Computed values

compound; space group; system; theory; result
ZB InP; -; +1.2% shear strain between [110] and [001]; r2SCAN; "average nearest-neighbor distance 2.553 Å; minimum distance from In to its nearest neighbors 2.553 Å; maximum distance from In to its first-shell neighbors 2.563 Å"
Ru₂Nb; P6₃/mmc, No. 194; on the lattice of MoRu2; r2SCAN; "average nearest-neighbor distance 2.640 Å; ⟨d⟩ from the Nb site to its 12 NNs 2.744 Å"
Heusler Co₂MnSi; Fm3̄m, No. 225; +4.5% biaxial strain in the (110) plane, other dimensions held; r2SCAN; "average nearest-neighbor distance 2.450 Å; minimum distance from Co to its nearest neighbors 2.444 Å; maximum distance from Co to its first-shell neighbors 2.537 Å"
wakefieldite (VYO₄); -; +4.5% shear strain between [001] and [100]; HSE06; "average nearest-neighbor distance 1.793 Å; minimum distance from Y to its nearest neighbors 2.293 Å; maximum distance from Y to its first-shell neighbors 2.480 Å"
ordered Cs₀.₆Li₀.₄Cl; Imm2, No. 44; on the lattice of Cs3Li2Br5; r2SCAN; "average nearest-neighbor distance 2.926 Å; mean distance between the Cl site and its first-shell neighbors 3.486 Å"
MgCN₂; P6₃/mmc, No. 194; -3.6% uniaxial strain along [1-100], other dimensions held; HSE06; "average nearest-neighbor distance 1.451 Å; minimum distance from N to its nearest neighbors 1.219 Å; maximum distance from N to its first-shell neighbors 1.219 Å"
Sn₂GaCuBa; I4mm, No. 107; on the lattice of BaPtGaSn2; r2SCAN; "average nearest-neighbor distance 2.790 Å; ⟨d⟩ from the Cu site to its 5 NNs 2.676 Å"
FrLuSe2; R-3m; +1.6% biaxial strain in the (10-10) plane, other dimensions held; r2SCAN; "average nearest-neighbor distance 3.062 Å; minimum distance from Lu to its nearest neighbors 2.853 Å; maximum distance from Lu to its first-shell neighbors 2.873 Å"
Cu₂Ti₂C; R3̄m, No. 166; on the lattice of Ti2Au2C; r2SCAN; "average nearest-neighbor distance 2.350 Å; ⟨d⟩ from the Cu site to its 13 NNs 2.978 Å"
CuAuBa₂; R3m, No. 160; +2.4% uniaxial strain along [1-100], other dimensions held; r2SCAN; "average nearest-neighbor distance 3.026 Å; minimum distance from Au to its nearest neighbors 2.689 Å; maximum distance from Au to its first-shell neighbors 2.716 Å"
ordered Hf₁.₅Zr₀.₅N; Amm2, No. 38; on the lattice of ZrTi3N2; r2SCAN; "average nearest-neighbor distance 2.099 Å; ⟨d⟩ from the Hf site to its 3 NNs 2.111 Å"
RhInNa₂Cl₆; R3, No. 146; on the lattice of Na2LiRhCl6; HSE06; "average nearest-neighbor distance 2.574 Å; ⟨d⟩ from the In site to its 6 NNs 2.525 Å"
GaAsSiTe; P3m1; on the lattice of GaAsSiSe; r²SCAN+D3(BJ); "average nearest-neighbor distance 2.411 Å; ⟨d⟩ from the Te site to its 3 NNs 2.559 Å"
B₂PSb; R3m, No. 160; +1.5% uniaxial strain along [0001], other dimensions held; r2SCAN; "average nearest-neighbor distance 2.064 Å; minimum distance from Sb to its nearest neighbors 2.184 Å; maximum distance from Sb to its first-shell neighbors 2.333 Å"
AlCoGe; P4/nmm, No. 129; +2% biaxial strain in the (110) plane, other dimensions held; r2SCAN; "average nearest-neighbor distance 2.477 Å; minimum distance from Al to its nearest neighbors 2.497 Å; maximum distance from Al to its first-shell neighbors 2.989 Å"
SrIrAl4Si2; P4/mmm; on the lattice of CaIrAl4Si2; r2SCAN; "average nearest-neighbor distance 2.555 Å; ⟨d⟩ from the Sr site to its 16 NNs 3.318 Å"
Zn₂Pb₃SeTe₄; R3m, No. 160; on the lattice of Hg3Zn2SeTe4; r2SCAN; "average nearest-neighbor distance 2.742 Å; ⟨d⟩ from the Pb site to its 4 NNs 2.963 Å"
SrSbAs; Cmcm, No. 63; on the lattice of SrBiAs; PBEsol; "average nearest-neighbor distance 3.005 Å; ⟨d⟩ from the Sb site to its 8 NNs 3.323 Å"
In₄AuPd₂; C2/m, No. 12; +3% shear strain between [010] and [001]; PBEsol; "average nearest-neighbor distance 2.710 Å; minimum distance from Au to its nearest neighbors 2.761 Å; maximum distance from Au to its first-shell neighbors 2.888 Å"
GeSbSe3; R3m; on the lattice of GeSbTe3; rVV10; "average nearest-neighbor distance 2.853 Å; mean distance between the Se site and its first-shell neighbors 2.945 Å"
GaInPAs; Pmm2, No. 25; on the lattice of InAlPAs; r2SCAN; "average nearest-neighbor distance 2.457 Å; ⟨d⟩ from the Ga site to its 4 NNs 2.436 Å"
Ruddlesden-Popper Sr2TiO4; I4/mmm; +3% shear strain between [100] and [001]; r2SCAN; "average nearest-neighbor distance 2.109 Å; minimum distance from Ti to its nearest neighbors 1.944 Å; maximum distance from Ti to its first-shell neighbors 1.987 Å"
CuSrN; P4₂/mmc, No. 131; on the lattice of CaCuN; r2SCAN; "average nearest-neighbor distance 2.059 Å; ⟨d⟩ from the Sr site to its 4 NNs 2.498 Å"
NiSi; Pmmn; +2.25% shear strain between [001] and [010]; r2SCAN; "average nearest-neighbor distance 2.330 Å; minimum distance from Ni to its nearest neighbors 2.330 Å; maximum distance from Ni to its first-shell neighbors 2.674 Å"
RbNaZnS2; C2/c; +1.8% shear strain between [010] and [100]; r2SCAN; "average nearest-neighbor distance 2.620 Å; minimum distance from Na to its nearest neighbors 2.705 Å; maximum distance from Na to its first-shell neighbors 2.732 Å"
Lu₄PbBaO₈; Amm2, No. 38; +3% biaxial strain in the (001) plane, other dimensions held; r2SCAN; "average nearest-neighbor distance 2.282 Å; minimum distance from Pb to its nearest neighbors 2.383 Å; maximum distance from Pb to its first-shell neighbors 2.383 Å"
Ge₁₃C; I4̄m2, No. 119; +2% biaxial strain in the (001) plane, other dimensions held; r2SCAN; "average nearest-neighbor distance 2.412 Å; minimum distance from C to its nearest neighbors 2.244 Å; maximum distance from C to its first-shell neighbors 2.244 Å"
In₂Lu₆O; Fm3̄m, No. 225; on the lattice of Y6In2O; r2SCAN; "average nearest-neighbor distance 2.631 Å; mean distance between the Lu site and its first-shell neighbors 2.405 Å"
Sc3Zn2Ga; P-3m1; +1.6% biaxial strain in the (0001) plane, other dimensions held; r2SCAN; "average nearest-neighbor distance 2.844 Å; minimum distance from Zn to its nearest neighbors 2.822 Å; maximum distance from Zn to its first-shell neighbors 3.414 Å"
Hf₃Si₂; P4/mbm, No. 127; +1% biaxial strain in the (001) plane, other dimensions held; r2SCAN; "average nearest-neighbor distance 2.644 Å; minimum distance from Si to its nearest neighbors 2.476 Å; maximum distance from Si to its first-shell neighbors 2.807 Å"
Ga₂In₃P₂As₃; C2, No. 5; on the lattice of In3Ga2P2Sb3; r2SCAN; "average nearest-neighbor distance 2.561 Å; ⟨d⟩ from the As site to its 4 NNs 2.670 Å"
CoMnSi₄; P4/mmm, No. 123; on the lattice of MnOsSi4; r2SCAN; "average nearest-neighbor distance 2.416 Å; ⟨d⟩ from the Co site to its 8 NNs 2.424 Å"